silver magnesium gallium selenide (AgMgGaSe₃) (space group Cm) / r2SCAN+rVV10 / magnetization M 0.0 μB per atom
barium calcium silicide (BaCaSi) (space group Pnma) / DFT-HSE06 / magnetization M 0.0 μB per atom
Mg(IO3)2·H2O (space group P21/c) / r2SCAN0 / magnetization M 0.0 μB per atom
rubidium sodium thulium chloride (Rb₂NaTmCl₆) (space group Fm3̄m) / r2SCAN+rVV10 (remark: 4f moments left out) / magnetization M 0.0 μB per atom
calcium rhodium arsenide (CaRh₆As₄) (space group P6̄m2) / DFT-r2SCAN / magnetization M 0.0 μB per atom
scandium aluminum boride (Sc₃Al₂B₂) (space group Cmmm) / DFT-r2SCAN / magnetization M 0.0 μB per atom
CuGa3P2Se2 (space group P-4m2) / DFT-r2SCAN / magnetization M 0.0 μB per atom
calcium aluminum germanide (Ca₁₀Al₆Ge₉) (space group R3̄m) / DFT-r2SCAN / magnetization M 0.0 μB per atom